Calculated properties

r²SCAN+rVV10 gives the reaction O-H* + Hf(NMe2)4 → O-Hf(NMe2)3* + HNMe2 (Hf(NMe2)4 = tetrakis(dimethylamido)hafnium) at a full inhibitor layer of dichlorodimethylsilane (bound by SiMe2Cl2 + H* → SiC2H6Cl* + HCl; 3.3 per nm²) on amorphous HfO2 with 6.7 OH per nm² (1.19 nm² cell) (remark: not checked against measurements; one patch of a glass that a learned potential made) a transition-state energy (relative to the separated reactants) of 1.79 eV, an activation barrier (from the adsorbed state) of 2.53 eV and a shift of the transition-state energy by the inhibitor (inhibited less uninhibited surface, each at its best site) of 3.84 eV.
rev-vdW-DF2//r²SCAN+rVV10 predicts that the reaction AlCl3 → AlCl2* + Cl* at a full inhibitor layer of butanethiol (bound by BuSH → C4H9S* + ½ H2; 6.1 per nm²) on clean tungsten (110) surface (1.48 nm² cell) (remark: not checked against measurements; the inhibitors move aside, over an unknown barrier; the top may be a constrained point on the way into the layer) has a transition-state energy (relative to the separated reactants) of 2.65 eV.
r²SCAN+rVV10 gives the reaction [C6H6N]* + Ru(EtCp)2 → EtCp* + [C6H6N]Ru(EtCp) (Ru(EtCp)2 = bis(ethylcyclopentadienyl)ruthenium) at a full inhibitor layer of aniline (bound by aniline → C6H6N* + ½ H2; 3.9 per nm²) on bare Cu(100) (1.01 nm² cell) (remark: not checked against measurements; a higher saddle may lie on the way; a surface atom is drawn up, over an unknown barrier; an inhibitor lifts off the surface, over an unknown barrier; from a constrained structure, not a true saddle; the true top may be higher) a transition-state energy (relative to the separated reactants) of 3.61 eV.